r²SCAN+rVV10 gives a supported Mo_3 cluster on bare m-WO3(001) (remark: this method missed its lab check; reactions weren't searched for, so a lower one may exist) an energy of a form that breaks surface bonds, relative to the lowest intact form of -0.58 eV.

HSE06 gives a Sc–vacancy defect pair (Sc_Zn–V_Zn) in wurtzite zinc monoxide (in the lowest form on its migration path) (remark: a rival form or path lies close; not checked against measurements) a relaxation volume (charge -1, Fermi level at the valence band top) of 3.2 Å³ and a relaxation volume (charge -1, Fermi level at the conduction band bottom) of 0.6 Å³.

rev-vdW-DF2//r²SCAN+rVV10 gives the reaction Sn* + 4 F* + 2 Htfac(g) → Sn vacancy + SnF2(tfac)2(g) + 2 HF(g) (tfac = trifluoroacetylacetonate) at a top Sn atom (originally bonded to 6 F) on SnF4 surface with (001) orientation (1.65 nm² cell) (remark: r2SCAN+rVV10 missed its lab check on which materials etch) an overall reaction energy per atom removed of 2.66 eV.

PBEsol at r²SCAN's lattice gives a N–vacancy defect pair (N_O–V_In) in monoclinic indium gallium zinc oxide (InGaZnO4) (No. 10) (Ga and Zn ordered in rows, charge +1, C1 symmetry, local vibrational mode: the 2nd highest of 3 found about its light atoms, an asymmetric O-N-O stretch) (remark: its lab check passed, but had no case like this; the defect has a further local mode, which wasn't calculated) a harmonic wavenumber of 844 cm-1.

r²SCAN on r²SCAN+rVV10 geometries gives a P atom (bonded to 3 O and C) of intact adsorbed BuPO3H2 on hydroxylated anatase TiO2(001) at a terminal OH coverage of 4.7 nm⁻² (coverage 0.78 per nm²) (remark: the real surface's full reconstruction is left out) a Bader charge of P (ground state) of 3.52 e, a Bader charge of P (with the core hole, counting its charge) of 2.81 e and an adsorbate's gain of Bader electrons with the core hole (which overstates the charge transfer) of 0.19.

HSE06 (relaxed in HSE06) predicts that fluorine substituting for oxygen in amorphous indium gallium zinc oxide (In:Ga:Zn = 2:3:1) (at an O site originally bonded to Ga at 1.86 Å, Ga at 1.87 Å, In at 2.30 Å) (remark: a learned potential made the glass; not checked against measurements; one site in one model; one of its charges may have a lower form; includes a lasting rearrangement of the glass) has a transition level below conduction band (+1/-1) of -0.60 eV.

ωB97M-V//ωB97X-D3(BJ) predicts that the gas-phase reaction Ru(dmbd)(CO)2 + SiH3NHSiH3 → RuH(N(SiH3)2)(dmbd)(CO)2 (second reactant: a molecular model of an imide bridge; surface modeled: silicon nitride; dmbd: 2,3-dimethylbutadiene) (remark: not checked against measurements; the new group bends back onto the metal, which a surface may not allow; an atom bridges the metal and another atom in the product) has a reaction enthalpy at 298 K of -25.8 kJ/mol, a Gibbs energy of reaction at 100 °C and 1 bar of 48.5 kJ/mol, a Gibbs energy of reaction at 200 °C and 1 bar of 68.2 kJ/mol, a Gibbs energy of reaction at 300 °C and 1 bar of 87.8 kJ/mol and a Gibbs energy of reaction at 400 °C and 1 bar of 107.1 kJ/mol.

a collision-limit estimate on ωB97M(2)//PBE0-D3(BJ) gives the gas-phase reaction Mn(SiH3)(CO)5 → Mn(CO)5 + SiH3 (remark: not checked against measurements) a log10 of an upper bound on the high-pressure rate constant in s⁻¹ (200 °C) of -13.2, a log10 of an upper bound on the high-pressure rate constant in s⁻¹ (300 °C) of -7.7 and a log10 of an upper bound on the high-pressure rate constant in s⁻¹ (400 °C) of -3.8.

RPBE//rev-vdW-DF2 predicts that SiH2I2* dissociation to SiHI2* + H* on the (112) face of Si-terminated tetragonal MoSi2 carrying 4.0 PF3 per nm² (1.24 nm² cell) (remark: the layer has a lower arrangement that the search missed; the surface itself rearranges; the layer rearranges into a lower form than its reference; the search may have missed a lower arrangement of the layer; only an estimate, as no saddle converged) has an energy of the transition state relative to the gas-phase reactant of 1.85 eV.

r2SCAN predicts that a Ga atom (neighbours O at 1.80, 1.85, 1.88 and 1.93 Å; nearest metal Ga at 2.98 Å; 7.28 Å from the defect) at an O vacancy (charge +1; the missing O was bonded to 3 Ga; nearest metals Ga at 1.9 Å, Ga at 2.2 Å, Ga at 3.1 Å, Ga at 3.1 Å and Ga at 3.2 Å) in Ga2O3 (amorphous) (remark: a learned potential made the glass; this form is never the stable one in HSE06) has a net s spin on the atom (in its PAW sphere) of 0.013 electrons, a net p spin on the atom (in its PAW sphere) of 0.013 electrons and a net d spin on the atom (in its PAW sphere) of 0.003 electrons.

rev-vdW-DF2 gives the band of the O-H stretch of hydrogen-bonded OH bonded to Ge (mixed with the O-H stretch of hydrogen-bonded OH bonded to Si; the lower in wavenumber of 2 such; one mode per cell) at the reacting site before the step Ge-O-H* + HfCl4 → Ge-O-HfCl3* + HCl (earlier: GeCl4 binds at O-H and loses Cl as HCl, then H2O replaces the grafted group's Cl with OH, releasing HCl (three times)) on SiO2(101) (α-cristobalite, 4.9 single silanols/nm²) (1.6 nm² cell) a mean length of the stretching bonds of 0.998 Å.

rev-vdW-DF2 predicts that the reaction CoCp(CO)2* → Co(cyclo[CCHCHCHCH])(CO)2* + H* on Si-terminated CoSi2(111) precovered with 5.4 CH3 per nm² (1.49 nm² cell) (remark: this method missed its lab check on clean surfaces' barriers; the surface itself rearranges; it binds differently on the clean surface) has an energy of the transition state less that on the clean surface, both relative to the gas of 0.28 eV.

PBEsol gives the solute Pb on the (110) surface of Mo (Im-3m) (unreconstructed, with the step along [1-11], on the vicinal (5 4 -1) surface with terraces 11.5 Å wide, one Pb per 8.1 Å of step, with Pb in place of a step-edge Mo atom) (remark: converged only to about 0.04 eV) a change in the work function from the clean surface's of -0.02 eV.

DD-r²SCAN predicts that a W–vacancy defect pair (W_Hf–V_O) in monoclinic hafnium(IV) oxide (No. 14) (on the O site with 4 Hf neighbours at a mean 2.20 Å, net spin 2 μB at charge +2 and 1 μB at charge +1, in a metastable form at charge +2) (remark: such values missed their lab check) has an emission width at 0 K (electron capture at charge +2) of 0.48 eV.

r2SCAN predicts that P on N's site in wurtzite AlN (P63mc) (net spin 0 μB at charge +4 and 1 μB at charge +3) (remark: it has rearranged away from the named sites; the same atoms are lower as another defect; an unsure charge correction; one vibration describes it poorly; one charge would lose its carrier to a band; from an extrapolated curve; such values missed their lab check) has a Huang Rhys factor (charge +4, from the geometry of charge +3) of 18.

r2SCAN gives rock salt Zn0.67Mg0.33O with Se on 4.17% of the anion sites (stress-free, one quasi-random Zn32Mg16O46Se2 cell) (remark: not checked against measurements) a lattice constant a of 4.306 Å.